Simulation summary

[hybrid DFT (HSE06)] Au₂BiAs (R3̄m, rhombohedral): calculated band gap in the presence of spin-orbit coupling = 0.00 eV